Calculated properties

* CaNiIn2 (space group Cmcm), elements: In and Ni: r²SCAN lowest In–Ni antisite pair formation energy 1.44 eV